First-principles data

r2SCAN+rVV10 predicts that one Ne atom in H-containing amorphous SiOCN (11 at.% H, simulated as Si<sub>40</sub>O<sub>40</sub>N<sub>18</sub>C<sub>10</sub>H<sub>14</sub>) (at one cell's lowest site, centred 2.68 Å from the nearest atom of the undisturbed glass, closest contact Ne to H 2.70 Å, at rest) (remark: the glass is a bond-switching model) has a Bader charge of Ne of -0.01 e, a largest displacement of an atom of the glass of 0.03 Å and a strain energy of the glass of 0.00 eV.
HSE06 gives Hf<sub>0.5</sub>Zr<sub>0.5</sub>O<sub>2</sub>:Fe (Pca2₁, 6.25% cation-site substitution, 1.56% of O sites vacant for charge balance) (stress-free, one quasi-random Hf15Zr15Fe2O63 cell) (remark: not checked against measurements) a Hill bulk modulus of 189 GPa and a Hill shear modulus of 101 GPa.
HSE06 on r2SCAN geometries gives a Zn atom (bonded to 4 O; 3.70 Å from the defect) at an O vacancy (charge +2; the missing O was bonded to 4 Zn; nearest metals Zn at 2.1 Å, Zn at 2.4 Å, Zn at 2.5 Å, Zn at 2.9 Å and Ga at 3.0 Å) in amorphous oxide of Ga and Zn in the atomic ratio 1:2 (remark: such values missed their lab check; a learned potential made the glass; includes a lasting rearrangement of the glass) a quadrupole coupling C_Q of ⁶⁷Zn of 8.8 MHz.
RPBE + harmonic transition-state theory on rescaled r2SCAN geometries and vibrations predicts that interstitial S diffusion in TiAl [#123] (in the fastest direction, along [001], under 1 bar each of H2S and H2, as if the solution stayed dilute and no compound formed) (remark: not checked against measurements; run without spin, though r2SCAN would give the crystal moments) has a log10 of the permeability in atoms/(m s) (100 °C) of -15.2, a log10 of the permeability in atoms/(m s) (400 °C) of 0.6 and a log10 of the permeability in atoms/(m s) (800 °C) of 8.0.
HSE06 on r2SCAN geometries predicts that a Zn atom (bonded to 3 O; to 4 O without the defect; 3.72 Å from the defect) at interstitial H (charge -1; as a hydroxyl; nearest metals Zn at 2.3 Å, Zn at 2.4 Å, In at 2.5 Å, In at 2.7 Å and In at 3.3 Å) in amorphous In-Ga-Zn-O (In:Ga:Zn = 2:1:2) (remark: such values missed their lab check; a learned potential made the glass; metals trap two of the electrons, and in HSE06 such forms are almost never as stable as charge +1; includes a lasting rearrangement of the glass) has a quadrupole coupling C_Q of ⁶⁷Zn of 53.8 MHz.
RPBE//rev-vdW-DF2 gives CH<sub>3</sub>CH<sub>2</sub>CH<sub>2</sub> adsorbate on Al<sub>3</sub>Ti(110), Al-terminated (remark: the same calculation in rev-vdW-DF2 missed its lab check) a formation energy (against CH4(g) and H2(g)) of 2.53 eV.
HSE06 gives Ru at an interstitial site (Ru<sub>i</sub>) in monoclinic HfO<sub>2</sub> [#14] (charge +2, spin 1, about Ci symmetry, nucleus: O with 1 Ru at 2.00 Å and 3 Hf at 2.12 to 2.22 Å, 2.0 Å from the atom with the most spin, mean of 2 alike) (remark: the ground state is unsure) a principal ¹⁷O hyperfine value (smallest in size) of -2.25 MHz, a principal ¹⁷O hyperfine value (middle in size) of 2.53 MHz, a principal ¹⁷O hyperfine value (largest in size) of -7.97 MHz and a core-polarization part of the isotropic ¹⁷O hyperfine coupling of 2.47 MHz.
HSE06 gives a pair of substitutional O atoms on adjacent top and bottom S sites in freestanding monolayer 2H-MoS<sub>2</sub> (remark: a lower bound, as the guest's own compounds aren't counted; not checked against measurements) a formation energy when neutral (Mo-rich, with O from O2 gas) of -5.11 eV and a formation energy when neutral (S-rich, with O from O2 gas) of -2.19 eV.